DFT results

compound & system & theory & remark & stable charge across the gap of amorphous InGaZnO4 [e] \\
\hline
Ge_Ga defect near the interface between amorphous Al₂O₃ and the amorphous InGaZnO₄ beneath it & a-InGaZnO₄ side, 0.2 Å from interface 2, site with 5 O nearest neighbors & r2SCAN & one site in one model; shallow levels aren't counted & 1 \\